DFT results

Within r2SCAN+rVV10, B2H6 adsorbed on bare wurtzite ZnO(10-10) (coverage 0.75 per nm², intact) (remark: at best metastable, as a reacted form is lower in r2SCAN+rVV10) is found to have a deformation energy of the surface of 0.09 eV, a deformation energy of the adsorbate of 0.03 eV, an interaction energy of the deformed adsorbate and surface of -0.85 eV and a nonlocal dispersion term of the adsorption energy of -0.22 eV.

adsorbed dimethylamine on an adsorbate-free IrO₂(110) surface (adsorbed without dissociation, 0.83/nm²) was studied in r2SCAN+rVV10 (remark: the thin slab distorts), where its deformation energy of the surface equals 0.14 eV, its deformation energy of the adsorbate equals 0.07 eV, its interaction energy of the deformed adsorbate and surface equals -3.36 eV and its nonlocal dispersion term of the adsorption energy equals -0.41 eV.

WF6 adsorbed on fluorinated bixbyite In2O3(111), with 10.1 F per nm² (coverage 0.56 per nm², intact) was studied in r2SCAN+rVV10 (remark: one of several forms of this termination; a bond of the surface opens), where its deformation energy of the surface equals 0.89 eV, its deformation energy of the adsorbate equals 1.78 eV, its interaction energy of the deformed adsorbate and surface equals -3.77 eV and its nonlocal dispersion term of the adsorption energy equals -0.36 eV.

Within r2SCAN+rVV10, GaMe3 adsorbed on fluorinated anatase TiO2(001), with 4.7 terminal F per nm² (adsorbed without dissociation, 0.78/nm²) (remark: the real surface's reconstruction is left out) is found to have a deformation energy of the surface of 0.78 eV, a deformation energy of the adsorbate of 0.48 eV, an interaction energy of the deformed adsorbate and surface of -2.17 eV and a nonlocal dispersion term of the adsorption energy of -0.47 eV.